Crystal	Case	Method	Remark	Result
amorphous HfO2 with 6.7 OH per 100 Å² of surface	reaction O-[C4H12NSi]* + Hf(NMe2)4 → O-Hf(NMe2)3* + [C4H12NSi]NMe2 (Hf(NMe2)4 = tetrakis(dimethylamido)hafnium) at a full inhibitor layer of bis(dimethylamino)dimethylsilane (bound by SiMe2(NMe2)2 + H* → SiC4H12N* + C2H7N; 1.7 per nm²), less one molecule per cell,, in-plane cell area 1.19 nm², pressure of the gas 10 Pa	transition-state theory on ωB97M-V//r²SCAN+rVV10	not checked against measurements; from a constrained structure, not a true saddle; one patch of a glass that a learned potential made; with estimated vibrations	common logarithm of the forward reaction rate coefficient (per second, from the adsorbed state) at 250 °C -4.4
bare Ru(0001) surface	reaction [C5HF6O2]* + Hf(NMe2)4 → NMe2* + [C5HF6O2]Hf(NMe2)3* (Hf(NMe2)4 = tetrakis(dimethylamido)hafnium) at a full inhibitor layer of hexafluoroacetylacetone (enol) (bound by Hhfac → C5HO2F6* + ½ H2; 2.5 per nm²), in-plane cell area 1.57 nm², pressure of the gas 10 Pa	transition-state theory on rev-vdW-DF2//r²SCAN+rVV10	not checked against measurements; from a constrained structure, not a true saddle; with estimated vibrations	common logarithm of the forward reaction rate coefficient (per second, from the adsorbed state) at 250 °C -20.1
a-Si3N4 surface bearing 4.3 NH2 groups and 4.3 NH groups per nm²	reaction [C2F3O2]* + MoO2Cl2 → Cl* + [C2F3O2]MoO2Cl at a full inhibitor layer of CF3COOH (bound by CF3COOH + NH2* → C2O2F3* + NH3; 3.4 per nm²), in-plane cell area 1.16 nm², pressure of the gas 10 Pa	transition-state theory on rev-vdW-DF2//r²SCAN+rVV10	not checked against measurements; its edge-sharing tetrahedra may be unusually reactive; one patch of a glass that a learned potential made; the slab has a lower form; with estimated vibrations	common logarithm of the forward reaction rate coefficient (per second, from the adsorbed state) at 400 °C -2.1
bare W(110) surface	reaction AlEt3 → AlEt2* + Et* (AlEt3 = triethylaluminium) at a full inhibitor layer of aniline (bound by aniline → C6H6N* + ½ H2; 2.0 per nm²), less one molecule per cell,, in-plane cell area 1.48 nm², pressure of the gas 10 Pa	transition-state theory on rev-vdW-DF2//r²SCAN+rVV10	not checked against measurements; an unconfirmed saddle; with estimated vibrations	common logarithm of the forward reaction rate coefficient (per second, from the adsorbed state) at 250 °C 11.6
SiOCH model surface of methylated a-SiO2 (2.8 Si-CH3/nm², 1.4 OH/nm²)	reaction O-H* + SiH3Cl → O-SiH2Cl* + H2, in-plane cell area 1.45 nm², pressure of the gas 10 Pa	transition-state theory on rev-vdW-DF2//r²SCAN+rVV10	this method missed its lab check on sticking probabilities; one patch of a glass that a learned potential made; the slab may have a lower form; with estimated vibrations	common logarithm of the forward reaction rate coefficient (per second, from the adsorbed state) at 250 °C -2.1
amorphous Al2O3 with 7.2 OH per 100 Å² of surface	reaction AlMe3 → AlMe2* + Me* (AlMe3 = trimethylaluminium) at a full inhibitor layer of aniline (bound by aniline + OH* → C6H6N* + H2O; 4.5 per nm²), in-plane cell area 1.11 nm², pressure of the gas 10 Pa	transition-state theory on optB88-vdW//r²SCAN+rVV10	not checked against measurements; from a constrained structure, not a true saddle; one patch of a glass that a learned potential made; the slab has a lower form; with estimated vibrations	common logarithm of the forward reaction rate coefficient (per second, from the adsorbed state) at 250 °C -7.2
bare TiN(100) surface	reaction Mo(cht)(CO)3 → C10H7MoO3* + H* (by C-H scission, on the surface's metal atoms; Mo(cht)(CO)3 = tricarbonyl(cycloheptatriene)molybdenum) at a full inhibitor layer of butylphosphonic acid (bound by BuPO3H2 → PC4H10O3* + ½ H2; 5.6 per nm²), in-plane cell area 1.78 nm², pressure of the gas 10 Pa	transition-state theory on rev-vdW-DF2//r²SCAN+rVV10	not checked against measurements; a surface atom is drawn up, over an unknown barrier; from a constrained structure, not a true saddle; its electronic state is in doubt; with estimated vibrations	common logarithm of the forward reaction rate coefficient (per second, from the adsorbed state) at 250 °C -85.3